Simulation summary

Formula, Case, Theory, Remark, Result
a-InGaZnO4 surface at a coverage of 6.9 OH/nm², "band of the C-C stretch of CH3 bonded to C (one mode per cell) at the reacting site after the step O-H* + ZnEt2 → O-ZnEt* + C2H6, supercell cross-section 1.2 nm²", rev-vdW-DF2, "such values missed their lab check in r2SCAN+rVV10; one small patch, and a learned potential made the glass; the product may have lower forms", harmonic wavenumber 998 cm-1
near-interface Al-O bond in amorphous Al2O3 on 1L WSe2, "1.8 Å into the amorphous Al2O3 from interface 1, total charge 0, reaction: among the atoms of Al-O + H2, a step that breaks Al-O and H-H and forms Al-H, Al-O and O-H", HISS + transition-state theory with a kT/h prefactor, one path at one site in one model; a more direct path may be much lower; an end point may not be fully relaxed; not checked against measurements, log10 of the zero-point-corrected forward rate per second (at 125 °C) -4.5; log10 of the zero-point-corrected forward rate per second (at 400 °C) 2.8